Formula	Case	Method	Remark	Result
a-SiO2 with a surface OH coverage of 4.1 per nm²	reaction O-H* + Mo(cht)(CO)3 → O-Mo(CO)3(cht·H)* (Mo(cht)(CO)3 = tricarbonyl(cycloheptatriene)molybdenum) at a full inhibitor layer of butylphosphonic acid (bound by BuPO3H2 + OH* → PC4H10O3* + H2O; 3.4 per nm²), less one molecule per cell,, 1.45 nm² cell	HSE06-D3(BJ)//r²SCAN+rVV10	not checked against measurements; one patch of a glass that a learned potential made; the slab has a lower form	transition-state energy relative to the separated reactants 0.66 eV; activation barrier from the adsorbed state 1.38 eV; ΔETS = ETS(with inhibitor) − ETS(without inhibitor), best site on each surface 0.69 eV; reaction energy from the separated reactants to the adsorbed products 0.62 eV
Ru(0001) (clean surface)	reaction [C7H5O]* + Ru(tmm)(CO)3 → [C7H5O]Ru(tmm)(CO)2* + CO (Ru(tmm)(CO)3 = tricarbonyl(trimethylenemethane)ruthenium) at a full inhibitor layer of benzaldehyde (bound by benzaldehyde → C7H5O* + ½ H2; 2.5 per nm²), less one molecule per cell,, 1.57 nm² cell	r²SCAN+rVV10	not checked against measurements	transition-state energy relative to the separated reactants 0.93 eV; activation barrier from the adsorbed state 1.74 eV; reaction energy from the separated reactants to the adsorbed products -1.14 eV; overall energy change of reaction from isolated reactants to isolated products 0.81 eV
non-crystalline Si3N4 with 4.3 surface NH2 and 4.3 surface NH per square nanometer	reaction N-H* + Ru(EtCp)(dmpd) → N-Ru(dmpd)* + EtCpH (Ru(EtCp)(dmpd) = (2,4-dimethylpentadienyl)(ethylcyclopentadienyl)ruthenium) at a full inhibitor layer of acetic acid (bound by AcOH + NH2* → C2H3O2* + NH3; 4.3 per nm²), less one molecule per cell,, 1.16 nm² cell	optB88-vdW//r²SCAN+rVV10	not checked against measurements; a spectator ligand has slipped on or left its metal; its edge-sharing tetrahedra may be unusually reactive; one patch of a glass that a learned potential made; the slab has a lower form	transition-state energy relative to the separated reactants 1.68 eV; activation barrier from the adsorbed state 2.94 eV; ΔETS = ETS(with inhibitor) − ETS(without inhibitor), best site on each surface 0.85 eV; reaction energy from the separated reactants to the adsorbed products 1.20 eV